{"compound": "AlGa₄Sb₃Se₃", "space_group": "Pmm2, orthorhombic", "method": "PBEsol", "enthalpy of mixing ΔH_mix from the Pmm2 end members Al₅Sb₃Se₃ and Ga₅Sb₃Se₃ [meV/atom]": 26.16}
{"compound": "ZrTi3V2Si6", "space_group": "Pm", "method": "r²SCAN", "electronic DOS in a window of about ±0.4 eV centered on the Fermi energy [states/eV per atom]": 0.610}